Computed values

SCAN+rVV10 run on SrSnF6 (space group Fm-3m), (001) facet, film 4.4 angstroms in thickness (remark: doubtful: it includes the strain energy of another functional's geometry) finished: surface energy = 0.37 J/m²
HISS+SOC run on Cs2PbF6 (space group P-3m1) finished: calculated VBM–CBM gap = 6.83 eV
HSE06 run on Zr4GeC2As, (11-20) surface slab, thickness: approx. 8 Å finished: calculated VBM–CBM gap = 0.00 eV
HSE06 run on Ta4Rh5 (space group I4/mmm), (100) facet, film 8.4 angstroms in thickness (remark: doubtful: it includes the strain energy of another functional's geometry) finished: surface energy = 2.76 J/m²
PBEsol run on Mg2TiAu3 (space group P4/mmm), (101) facet, film 12.0 angstroms in thickness finished: net magnetization = 0.16 μB/atom
HSE06 run on CdSnPSb (space group Cc), silver incorporated on the cadmium sublattice, 25% Ag substitution finished: calculated largest energy gap near the Fermi level = 0.356 eV, calculated energy gap between occupied and unoccupied states = 0.000 eV
HSE06 run on Zr6RhSb2 (space group P31m), neutral rhodium-on-antimony antisite defect, pure-element reservoirs, 27-atom supercell (remark: doubtful: it includes the strain energy of another functional's geometry) finished: ΔE_f = 1.73 eV
HSE06 run on Ni5Ga3 (space group Cmmm) finished: near-Fermi-level density of states (DOS, window half-width ≈ 0.4 eV) = 0.312 states/eV per atom
r²SCAN run on Mo2Si (space group P-31m) finished: volume = 17.6 Å³/atom
r2SCAN+rVV10 run on Pd5NiGeSi2 (space group Amm2), (010) facet, film 22.5 angstroms in thickness finished: WF = 4.73 eV
PBEsol run on CsAuZnTe2 (space group Cmme) finished: calculated largest energy gap near the Fermi level = 1.212 eV, calculated energy gap between occupied and unoccupied states = 1.212 eV
PBEsol run on La8Rh3Co (space group R-3m), neutral cobalt-on-rhodium antisite defect, 24 atoms/cell finished: near-Fermi-level density of states (DOS, window half-width ≈ 0.4 eV) = 0.982 states/eV per atom
HSE06 run on MgZn2S2Te (space group Imm2) finished: lattice parameter along the a axis = 4.048 Å, lattice parameter b = 4.097 Å, c lattice constant = 17.23 Å, crystallographic density D_x = 4.029 g cm⁻³, mean nearest-neighbor separation = 2.441 Å, shortest interatomic distance = 2.392 Å
MACE-MPA-0 (machine-learned potential) run on Y3NO3 (space group R-3m), neutral vacant yttrium site (next to 2 N and 4 O), pure-element reservoirs, 28-atom supercell finished: ΔE_f = 8.16 eV
HISS+SOC run on ordered Ba0.5Sr0.5F (space group R-3m), (11-20) facet, film 6.6 angstroms in thickness (remark: doubtful: it includes the strain energy of another functional's geometry) finished: surface energy = 0.37 J/m²
PBEsol run on Ti3C2N (space group Immm) finished: near-Fermi-level density of states (DOS, window half-width ≈ 0.2 eV) = 0.260 states/eV per atom, G_VRH = 213.1 GPa, Young's modulus (Voigt–Reuss–Hill average) = 510.1 GPa, ν (Hill average) = 0.197, polycrystalline longitudinal elastic wave velocity v_l = 10.43 km/s, polycrystalline shear wave velocity = 6.406 km/s
PBEsol run on LaPdSn (space group Pnma), (001) surface, 15.8 Å film finished: WF = 3.10 eV
PBEsol run on BaAs2Te2Se6 (space group P-1), (110) surface, 4.3 Å film finished: surface energy = 0.18 J/m²
r²SCAN run on YZrZn (space group Cmcm) finished: lattice parameter along the a axis = 3.405 Å, lattice parameter b = 15.99 Å, c lattice constant = 5.007 Å
WC run on K8BC7 (space group P1), intermediate pair configuration (remark: doubtful) finished: calculated largest energy gap near the Fermi level = 2.201 eV
r²SCAN run on AuCuSeS3 (space group P21/m) finished: lattice parameter along the a axis = 4.627 Å, lattice parameter b = 6.935 Å, c lattice constant = 7.744 Å, ∠(a, c) of the conventional cell = 96.62 degrees
PBEsol run on Zr2TiCu (space group P4/mmm), (110) facet, film 8.7 angstroms in thickness finished: WF = 3.94 eV
optB88-vdW run on MgIn3Sn2 (space group Cmmm), (010) facet, film 14.3 angstroms in thickness (remark: doubtful) finished: near-Fermi-level density of states (DOS, window half-width ≈ 0.2 eV) = 0.518 states/eV per atom
AM05 run on Zn (space group R-3m) finished: near-Fermi-level density of states (DOS, window half-width ≈ 0.4 eV) = 0.263 states/eV per atom
r2SCAN+rVV10 run on Sc4Pd2Al (space group R-3m), (0001) surface, 7.3 Å film finished: WF = 2.79 eV
SCAN run on LaPbO2Cl (space group P21/m) (remark: doubtful: it includes the strain energy of another functional's geometry) finished: formation enthalpy = -2.64 eV/atom
vdW-DF2 run on Lu2Si2O7 (space group P21/c), (010) facet, film 10.6 angstroms in thickness finished: ionisation energy = 7.08 eV
LDA run on AuCuSnBi (space group P3m1), (11-20) facet, film 4.4 angstroms in thickness finished: near-Fermi-level density of states (DOS, window half-width ≈ 0.2 eV) = 0.493 states/eV per atom
MS-PBEl run on YPd2Si2 (space group I4/mmm), (100) facet, film 12.3 angstroms in thickness finished: near-Fermi-level density of states (DOS, window half-width ≈ 0.2 eV) = 0.588 states/eV per atom
HSE12 run on In2S3, bromine incorporated on the sulfur sublattice (site 3 of 3) in a sheet, on 1 of 12 sublattice sites (remark: doubtful) finished: M_tot per cell = 0.000 μ_B, maximum local spin moment = 0.000 μ_B
optB88-vdW run on Au2Ag (space group I41/amd), neutral vacant gold site (next to 6 Ag and 6 Au), Ag-rich limit, 24-atom supercell (remark: doubtful: it includes the strain energy of another functional's geometry) finished: ΔE_f = 0.64 eV
r²SCAN run on LaRuGe (space group P4/nmm), (100) facet, film 8.6 angstroms in thickness finished: WF = 3.23 eV